Simulation summary

formula & symmetry & system & method & remark & result \\
\hline
La3Bi2S & P-3m1 & (11-20) surface, 6.7 Å film & r²SCAN+SOC & doubtful: it includes the strain energy of another functional's geometry & surface energy 0.9 J/m^2 \\
NiAl$_{4}$(110) & #139 & 7.8 Å thick film & SOGGA & doubtful & N(E) within ~0.2 eV of E$_{F}$ 0.567 states/eV per atom \\
CaMgGa$_{2}$Al & #119 & - & DFT (PBEsol) & - & average volume per atom 21 Å3/atom \\
Sc3IrGa2Al3 & P-62m & (10-10) surface, 5.7 Å film & DFT (PBEsol) & - & electron work function 3.6 eV \\
PtInF6 & C2/m & - & r²SCAN+D3(BJ) & doubtful: the average over energy may be far from the value at the Fermi level itself, and can even change the other way & N(E) within ~0.2 eV of E$_{F}$ 0.629 states/eV per atom \\
ordered Fe$_{3}$Ga$_{0.2}$Al$_{0.8}$ & #123 & Os dopant on a Fe site (site 3 of 6), 6.67% Os-doped & PBEsol+DMFT & - & largest long-lived d-shell local moment in the paramagnetic state 1.902 μ_B; maximum instantaneous local moment of a d shell 2.382 μ_B \\
VCr5 & Cmmm & (010) surface, 12.0 Å film & vdW-DF3-opt1 & - & N(E) within ~0.2 eV of E$_{F}$ 0.798 states/eV per atom \\
CdHg$_{2}$S$_{3}$(010) & #44 & 12.4 Å thick film & r²SCAN+rVV10 & - & surface energy 0.4 J/m^2 \\
SrMg4In8 & C2/m & neutral Mg interstitial, 26-atom cell, from the pure elements & r2SCAN meta-GGA & - & energy of formation 0.9 eV \\
TiFe$_{2}$Rh & - & thin (110)-oriented layer, approx. thickness 8 Å, Os instead of the outermost Fe & PBEsol+SOC & - & net magnetization 0.7 μB/atom \\
Ti$_{4}$AlSiC$_{2}$ & #187 & Ta dopant on a Ti site (site 1 of 2), 1/16 substitution & r2SCAN meta-GGA & - & N(E) within ~0.4 eV of E$_{F}$ 0.376 states/eV per atom \\
MoIrAl & - & thin (001)-oriented layer, ~11 Å slab cut parallel to {10-10} of the hexagonal parent structure, with Ge occupying the outermost Al sites & HISS & - & calculated electronic band gap 0.0 eV \\
ScInGaN$_{3}$ & #12 & - & r²SCANh & - & calculated largest energy gap near the Fermi level 2.633 eV; calculated E$_{LUMO}$ − E$_{HOMO}$ 2.633 eV \\
ordered SnS$_{1.5}$Te$_{0.5}$ & #6 & Bi dopant on a Sn site (site 2 of 4), 1/8 substitution & rev-vdW-DF2 & doubtful: it includes the strain energy of another functional's geometry & energy of substitution 0.8 eV \\
Ge3SeTe2 & P3m1 & (11-20) surface, 6.1 Å film & HSE06 hybrid DFT & - & calculated direct gap E$_{g}$,dir 1.216 eV \\
MoO2 & - & (110) film, about 10 Å thick, with Se for the outermost O & DFT (PBEsol) & - & electron work function 4.8 eV \\